Calculated properties

DFT (r2SCAN) gives CuPd4Ti5 (#47) a bulk elastic modulus of 157 GPa.
DFT (r2SCAN) gives YScSn (P4/nmm) a bulk elastic modulus of 68 GPa.
DFT (r2SCAN) gives IrZn4 (C2/c) a bulk elastic modulus of 138 GPa.
DFT (r2SCAN) gives BaLaPd2As2 (P-3m1) a bulk elastic modulus of 79 GPa.
DFT (r2SCAN) predicts that Al51Cr7Ca4 (#164) has a bulk elastic modulus of 81 GPa.
DFT (r2SCAN) predicts that CoSc2YLa (#123) has a bulk elastic modulus of 58 GPa.
DFT (r2SCAN) gives AlRh2Sc2 (#71) a bulk elastic modulus of 133 GPa.
DFT (r2SCAN) gives Zn5Cu (#8) a bulk elastic modulus of 108 GPa.
DFT (r2SCAN) predicts that RuFe5Ti6 (#71) has a bulk elastic modulus of 209 GPa.
DFT (r2SCAN) gives Ag2Zn2F7 (Fd-3m) a bulk elastic modulus of 100 GPa.
r2SCAN+rVV10 predicts that ZrTeS4 (#10) has a bulk elastic modulus of 35 GPa.
DFT (r2SCAN) predicts that CaLaAgS3 (Cmcm) has a bulk elastic modulus of 50 GPa.